First-principles data

PBE+D3 gives a sheet of Al2SeS a calculated direct gap E$_{g}$,dir of 2.701 eV.
revPBE gives InAlO3 in Pm-3m (at 4 GPa) a DOS near E$_{F}$ (about ±0.2 eV) of 0.259 states/eV per atom.